r2SCAN gives the Si_Al–Li_Al complex in Al1 N1 (charge state -1) (remark: such values missed their lab check) a N 1s XPS binding energy shift from the pristine host (initial-state approximation, one atom 3.4 Å away from the defect center) of -1.67 eV.